First-principles data

We ran RPBE on cubic mercury telluride (F4̄3m, No. 216) and found that its B_0 is 29 GPa. Experimentally, HgTe (F-43m) has a bulk modulus of 42.3 GPa (zincblende).